Formula; Symmetry; Theory; Shear modulus [GPa]; Young's modulus [GPa]; experiment
Heusler Ni2MnSb; #225; r2SCAN; 29; 82; -
FeCoSi2; #4; r2SCAN; 145; 361; -
LiV2N3; #12; r2SCAN; 183; 437; -
Ag4TeS5; #2; r2SCAN+rVV10; 13; 34; -
cubic perovskite AgMgF3; #221; r2SCAN+rVV10; 46; 120; -
Sc5SiTe5; #12; r2SCAN+rVV10; 40; 99; -
Ag3ZnIn; P213; PBEsol; 20; 57; -
Ti5VC3; C2/m; r2SCAN; 120; 301; -
CrB-type ScGa; -; r2SCAN; 52; 129; -
Li2SrSiS4; I-42m; r2SCAN+rVV10; 27.9; 70.3; -
ZrTi2Bi; Cmcm; r2SCAN+rVV10; 36; 97; -
Sr2Pt4As3; #119; r2SCAN; 24; 67; -
Sr3Ta2O7; #139; r2SCAN; 77; 200; -
Mo2O3; R-3c; r2SCAN+rVV10; 172; 434; -
Li2Sr2Mg15; R-3m; r2SCAN; 22; 53; -
Cd2AsI; Pna21; r2SCAN+rVV10; 9; 25; -
EuIr2Si2; #139; r2SCAN; 106; 255; -
Zr4GaC2; #63; r2SCAN; 103; 255; -
Mg2FeTa2O8; #15; r2SCAN+U; 65; 171; -
Cr5Ga; #65; r2SCAN; 114; 255; -
Ag2NiO2; C2/m; r2SCAN; 39; 107; -
CuZnAlTe3; #8; r2SCAN+rVV10; 26; 68; -
β-aluminum titanate; #63; r2SCAN; 105; 268; Young's modulus = 13 GPa
Cd2Zn2Te3S; #5; r2SCAN+rVV10; 20; 53; -
SrPd5As3; #63; r2SCAN; 34; 92; -
AgZn2AlSe4; #121; r2SCAN; 24; 64; -
Zr6N5; #12; r2SCAN; 122; 311; -
CaGaGe; #194; r2SCAN; 39; 94; -
Li3La2Ni2; #65; r2SCAN; 13; 33; -
Pt2CuAl; #123; r2SCAN; 92; 241; -
Sc4Zn; #139; PBEsol; 33; 84; -
Y2WO6; P2/c; r2SCAN; 79; 205; -